Computed values

[DFT (r2SCAN)] Ba3Si4P6 (space group P2_1/m): occupation n_5p per Ba atom = 6.0, VBM-referenced center of mass of the occupied Ba 5p partial DOS = -13.42 eV, occupation n_3p per Si atom = 2.5, occupation n_3p per P atom = 4.2, VBM-referenced center of mass of the occupied P 3p partial DOS = -2.46 eV